{"formula": "LaPtSn", "sg": "P-62m", "case": "r2SCAN structure", "xc": "DFT (r2SCAN)", "ρλ along the a axis at constant λ [×10⁻¹⁶ Ω m²]": 75.2, "product of bulk resistivity and electron mean free path for current along c, with constant mean free path [×10⁻¹⁶ Ω m²]": 26.3, "resistivity scaling figure of merit ρλ (constant-λ approximation, from orientation-averaged σ) [×10⁻¹⁶ Ω m²]": 46.4}
{"formula": "B3 Mo3 Ni1", "sg": "Cmcm, orthorhombic", "case": "r2SCAN structure, axes a < b < c", "xc": "r²SCAN+SOC", "ρλ along the a axis at constant λ [×10⁻¹⁶ Ω m²]": 15.5, "ρλ along the b axis at constant λ [×10⁻¹⁶ Ω m²]": 13.6, "product of bulk resistivity and electron mean free path for current along c, with constant mean free path [×10⁻¹⁶ Ω m²]": 15.5, "resistivity scaling figure of merit ρλ (constant-λ approximation, from orientation-averaged σ) [×10⁻¹⁶ Ω m²]": 14.8}
{"formula": "C1 Lu3 Tl1", "sg": "Pm-3m, cubic", "case": "r2SCAN structure", "xc": "r²SCAN+SOC", "remark": "its Fermi surface is small, so slight doping could change this greatly", "resistivity–mean free path product, constant-λ approximation [×10⁻¹⁶ Ω m²]": 350}
{"formula": "Ba3 Li4 Sn8", "sg": "C2/m, monoclinic", "case": "r2SCAN structure, axes b < c < a", "xc": "LAK", "resistivity scaling figure of merit ρλ (constant-λ approximation, from orientation-averaged σ) [×10⁻¹⁶ Ω m²]": 85.9}
{"formula": "SrIn3", "sg": "P63/mmc", "case": "r2SCAN structure", "xc": "hybrid DFT (HSE06)", "ρλ along the a axis at constant λ [×10⁻¹⁶ Ω m²]": 16.8, "product of bulk resistivity and electron mean free path for current along c, with constant mean free path [×10⁻¹⁶ Ω m²]": 9.95, "resistivity scaling figure of merit ρλ (constant-λ approximation, from orientation-averaged σ) [×10⁻¹⁶ Ω m²]": 13.7}
{"formula": "Al1 Mg1 Y1", "sg": "P-62m, hexagonal", "case": "r2SCAN structure", "xc": "DFT (r2SCAN)", "ρλ along the a axis at constant λ [×10⁻¹⁶ Ω m²]": 100, "product of bulk resistivity and electron mean free path for current along c, with constant mean free path [×10⁻¹⁶ Ω m²]": 40.6, "resistivity scaling figure of merit ρλ (constant-λ approximation, from orientation-averaged σ) [×10⁻¹⁶ Ω m²]": 67.3}
{"formula": "Ni2Si", "sg": "Pnma", "xc": "LAK", "remark": "not checked against measurements", "ρλ along the a axis at constant λ [×10⁻¹⁶ Ω m²]": 10.8, "ρλ along the b axis at constant λ [×10⁻¹⁶ Ω m²]": 11.8, "product of bulk resistivity and electron mean free path for current along c, with constant mean free path [×10⁻¹⁶ Ω m²]": 12.5, "(ρ₀λ)_avg, average over transport directions, constant mean free path [×10⁻¹⁶ Ω m²]": 11.7}
{"formula": "Al1 Ni2 Sc1", "sg": "Fm-3m, cubic", "xc": "LAK", "remark": "not checked against measurements", "resistivity–mean free path product, constant-λ approximation [×10⁻¹⁶ Ω m²]": 9.06}
{"formula": "B4 Nb3", "sg": "Immm, orthorhombic", "case": "r2SCAN structure, axes a < b < c", "xc": "LAK", "ρλ along the a axis at constant λ [×10⁻¹⁶ Ω m²]": 8.82, "ρλ along the b axis at constant λ [×10⁻¹⁶ Ω m²]": 11.1, "product of bulk resistivity and electron mean free path for current along c, with constant mean free path [×10⁻¹⁶ Ω m²]": 12.7, "resistivity scaling figure of merit ρλ (constant-λ approximation, from orientation-averaged σ) [×10⁻¹⁶ Ω m²]": 10.6}
{"formula": "Hf3Ge2", "sg": "P4/mbm", "case": "r2SCAN structure", "xc": "hybrid DFT (HSE06)", "ρλ along the a axis at constant λ [×10⁻¹⁶ Ω m²]": 18.6, "product of bulk resistivity and electron mean free path for current along c, with constant mean free path [×10⁻¹⁶ Ω m²]": 13.4, "resistivity scaling figure of merit ρλ (constant-λ approximation, from orientation-averaged σ) [×10⁻¹⁶ Ω m²]": 16.5}
{"formula": "L10 PtZn", "sg": "P4/mmm", "xc": "DFT (r2SCAN)", "remark": "not checked against measurements", "ρλ along the a axis at constant λ [×10⁻¹⁶ Ω m²]": 12.9, "product of bulk resistivity and electron mean free path for current along c, with constant mean free path [×10⁻¹⁶ Ω m²]": 7.97, "(ρ₀λ)_avg, average over transport directions, constant mean free path [×10⁻¹⁶ Ω m²]": 10.7}
{"formula": "YNi2B2C", "sg": "I4/mmm", "case": "r2SCAN structure", "xc": "DFT-PBEsol", "ρλ along the a axis at constant λ [×10⁻¹⁶ Ω m²]": 9.52, "product of bulk resistivity and electron mean free path for current along c, with constant mean free path [×10⁻¹⁶ Ω m²]": 11.3, "resistivity scaling figure of merit ρλ (constant-λ approximation, from orientation-averaged σ) [×10⁻¹⁶ Ω m²]": 10.1}